DFT results

Q: What does DFT (r2SCAN) give for RuCoAl4 in I4/mmm?
A: The average volume per atom is 15.8 Å³/atom.

Q: What does DFT (PBEsol) give for substitutional boron on the nitrogen site in Sr2N in R-3m (dopant: B, 25%) (remark: doubtful)?
A: The c is 20.50 Å.

Q: What does DFT (PBE) give for Pt7PdGeSi7 in Pm?
A: The density of states N(E) averaged over approximately E_F ± 0.4 eV is 0.252 states/eV per atom.

Q: What does HSE06@PBE give for a sheet of BN (under +1.6% of biaxial strain in its plane)?
A: The E_vac − E_VBM is 6.68 eV.

Task: estimate the PBE+D3(BJ) result for substitutional antimony on the germanium site (site 1 of 2) in GeSe2 in Fdd2 (site fraction 1/12).
Answer: cell spin magnetic moment 0.988 Bohr magnetons and maximum spin magnetic moment on a single atom 0.182 Bohr magnetons

Q: What does vdW-DF-cx give for a nanosheet of ZnCl2 in P42/nmc (5L)?
A: The E_vac − E_VBM is 7.69 eV.

Task: estimate the DFT-LDA result for substitutional boron on the silicon site in stishovite (SiO2) in P42/mnm (site fraction 1/8) (remark: doubtful: it includes the strain energy of another functional's geometry).
Answer: substitutional energy 5.22 eV

Q: What does DFT (PBEsol) give for NbTaC2 in P4/mmm?
A: The unit cell dimension a is 3.146 Å, the c is 4.431 Å, the density ρ is 11.28 g/cm³, the average nearest-neighbor distance is 2.216 Å and the minimum interatomic distance is 2.216 Å.

Task: estimate the DFT (r2SCAN) result for Ga4Sb3P in P-43m.
Answer: density ρ 5.288 g/cm³, average nearest-neighbor distance 2.512 Å, unit cell dimension a 5.963 Å and mean Sb–neighbor distance (4 nearest neighbors) 2.633 Å

Task: estimate the DFT (PBEsol) result for a NiFeMn(100) slab in I4mm (3.6 Å thick).
Answer: E_vac − E_F 4.25 eV

Task: estimate the DFT (PBE) result for Nb5VN3 in Cm.
Answer: unit cell dimension a 5.236 Å, b lattice parameter 9.119 Å, c 4.928 Å, density ρ 7.871 g/cm³, average nearest-neighbor distance 2.105 Å and lattice angle β of the conventional cell 91.42 deg

Q: What does RPBE give for a NiCoSi2(010) slab in Pmn21 (10.3 Å thick) (remark: doubtful: it includes the strain energy of another functional's geometry)?
A: The specific surface energy is 2.47 J m-2.

Task: estimate the rev-vdW-DF2 result for substitutional tin on the bismuth site (next to 2 Se and 4 Te) in Bi2Sb4Se2Te7 in P1 (site fraction 1/4) (remark: doubtful: it includes the strain energy of another functional's geometry).
Answer: substitutional energy 0.13 eV

Q: What does DFT (PBEsol) give for a W2GeSi3(010) slab in Amm2 (9.2 Å thick) (remark: doubtful)?
A: The density of states N(E) averaged over approximately E_F ± 0.2 eV is 0.508 states/eV per atom.

Task: estimate the DFT (PBE) result for Al8P4Sb3As in R3m (remark: doubtful: it includes the strain energy of another functional's geometry).
Answer: mixing energy relative to Al2PAs and Al2PSb in the R3m structure 7.882 meV atom⁻¹

Q: What does DFT (PBE) give for the neutral zinc vacancy in defect chalcopyrite Al2ZnSe4 (35 atoms/cell)?
A: The cell spin magnetic moment is 2 Bohr magnetons and the maximum spin magnetic moment on a single atom is 0.221 Bohr magnetons.